## fluorinated monoclinic ZrO2(-111), with 18.0 F per nm², reaction Zr(CO)* + 4 F* → Zr vacancy + ZrF4(CO)(g) at a top Zr atom (originally bonded to 6 F; already out on the surface, 6.4 Å from its lattice site), in a rebuilt form of the surface, 1.33 nm² cell
ωB97M-V//r2SCAN+rVV10 results
remark: not checked against measurements; a state may be metastable; the surface has many rebuilt forms, and lower ones may exist; the surface is metastable, as it has a lower form
energy change on desorption of the etch product: 2.81 eV